First-principles data

Task: estimate the GGA-PBEsol result for the D022-TiGa3 (100) surface [I4/mmm, No. 139] (3.8 Å film).
Answer: density of states within about 0.2 eV of the Fermi energy 0.848 states/eV per atom

Q: What does revPBE give for the (100) surface of Co2ZrSi2 [I4/mmm] (3.7 Å film)?
A: The density of states within about 0.2 eV of the Fermi energy is 0.894 states/eV per atom.

Q: What does r²SCAN give for the CsCl-type rhodium aluminide (110) surface (12.7 Å film)?
A: The density of states within about 0.2 eV of the Fermi energy is 0.298 states/eV per atom.

Q: What does GGA-PBE give for the (100) surface of Nb2W3Mo2 [C2/m] (14.8 Å film)?
A: The density of states within about 0.2 eV of the Fermi energy is 0.700 states/eV per atom.

Q: What does GGA-PBEsol give for the (001) surface of SnTe2 [Pa-3] (3.7 Å film)?
A: The density of states within about 0.2 eV of the Fermi energy is 0.129 states/eV per atom.

Q: What does DFT-LDA give for HfTaSe4 [P2/m, No. 10]?
A: The density of states within about 0.2 eV of the Fermi energy is 0.358 states/eV per atom.

Task: estimate the revPBE+SOC result for the body-centered cubic tantalum metal (001) surface (10.0 Å film).
Answer: density of states within about 0.2 eV of the Fermi energy 0.917 states/eV per atom

Q: What does r²SCAN give for the Pd2Au3Ag (100) surface [C2/m, No. 12] (4.6 Å film)?
A: The density of states within about 0.2 eV of the Fermi energy is 0.568 states/eV per atom.

Task: estimate the vdW-DF2 result for the (101) face of dinickel boride (Ni2B) [I4/mcm, No. 140] (6.4 Å film).
Answer: density of states within about 0.2 eV of the Fermi energy 0.644 states/eV per atom

Task: estimate the GGA-PBEsol result for the Ni2GeSi (100) surface [Pmn2_1, No. 31] (6.7 Å film).
Answer: density of states within about 0.2 eV of the Fermi energy 0.435 states/eV per atom

Task: estimate the MS2 result for Hf3Ge2 [P4/mbm, No. 127].
Answer: density of states within about 0.2 eV of the Fermi energy 0.667 states/eV per atom

Task: estimate the GGA-PBEsol result for the L12 NbCo3 (111) surface [Pm-3m, No. 221] (10.3 Å film).
Answer: density of states within about 0.2 eV of the Fermi energy 1.424 states/eV per atom

Task: estimate the DFT-LDA result for the IrPt3 (110) surface [P4/mmm, No. 123] (7.9 Å film).
Answer: density of states within about 0.2 eV of the Fermi energy 1.629 states/eV per atom

Task: estimate the GGA-PBEsol result for the GaAl2As3 (001) surface [Immm, No. 71] (22.4 Å film).
Answer: density of states within about 0.2 eV of the Fermi energy 0.459 states/eV per atom

Q: What does GGA-PBEsol give for the Be2Co4GaGe (11-20) surface [R-3m, No. 166] (5.8 Å film)?
A: The density of states within about 0.2 eV of the Fermi energy is 0.990 states/eV per atom.

Task: estimate the GGA-PBEsol result for ZrTiN [Pmn21].
Answer: density of states within about 0.2 eV of the Fermi energy 0.513 states/eV per atom

Q: What does GGA-PBEsol give for W3Ag [Cmmm, No. 65]?
A: The density of states within about 0.2 eV of the Fermi energy is 0.605 states/eV per atom and the average Fermi velocity is 5.435 10⁵ m/s.

Task: estimate the r2SCAN+SOC result for the (10-10) surface of TaN [P-62m] (7.4 Å film).
Answer: density of states within about 0.2 eV of the Fermi energy 0.351 states/eV per atom

Task: estimate the rev-vdW-DF2 result for the B27 titanium monosilicide (001) surface (7.4 Å film).
Answer: density of states within about 0.2 eV of the Fermi energy 1.028 states/eV per atom

Task: estimate the GGA-PBE result for the (11-20) surface of TaSiC2 [P3m1] (9.6 Å film).
Answer: density of states within about 0.2 eV of the Fermi energy 0.293 states/eV per atom

Task: estimate the GGA-PBEsol result for the (11-20) surface of BaSi2 [P6/mmm] (12.3 Å film).
Answer: density of states within about 0.2 eV of the Fermi energy 0.370 states/eV per atom

Q: What does GGA-PBEsol give for the (001) face of geversite (platinum diantimonide) (9.7 Å film)?
A: The density of states within about 0.2 eV of the Fermi energy is 0.351 states/eV per atom.

Q: What does vdW-DF2 give for the SrAg2Sn2 (100) surface [I4/mmm, No. 139] (4.6 Å film) (remark: doubtful)?
A: The density of states within about 0.2 eV of the Fermi energy is 0.849 states/eV per atom.

Q: What does GGA-PBEsol give for the Zr2PtCu (110) surface [P4/mmm, No. 123] (9.4 Å film)?
A: The density of states within about 0.2 eV of the Fermi energy is 1.004 states/eV per atom.